First-principles data

the O-transfer step from adsorbed MoO₂Br to the Mo(110) surface, MoO₂Br* → MoOBr* + O* was studied in harmonic transition-state theory on optB88-vdW//rev-vdW-DF2 (remark: the same calculation in rev-vdW-DF2 missed its lab check on barriers; the saddle has no imaginary mode on a rigid slab; the saddle is mainly another motion than the bond's breaking), where its lg(k_fwd/s⁻¹) at 200 °C equals 8.8, its lg(k_fwd/s⁻¹) at 300 °C equals 9.4, its lg(k_fwd/s⁻¹) at 400 °C equals 9.8 and its log10 of the site-normalized backward rate constant in s⁻¹ at unit coverages, 300 °C equals 3.9.
cyclo[CCH(O)CHCHCH]_ad + O_ad → cyclo[CCCH(O)CHCH]_ad + OH_ad on the (101̄5) surface of Ru was studied in harmonic transition-state theory on r²SCAN+rVV10//rev-vdW-DF2 (remark: the same calculation in rev-vdW-DF2 missed its lab check on barriers), where its log10 of the forward rate constant in s⁻¹ at 200 °C, per site at unit coverages equals -2.4, its log10 of the forward rate constant in s⁻¹ at 300 °C, per site at unit coverages equals 0.3, its log10 of the forward rate constant in s⁻¹ at 400 °C, per site at unit coverages equals 2.2 and its log10 of the site-normalized backward rate constant in s⁻¹ at unit coverages, 300 °C equals 1.4.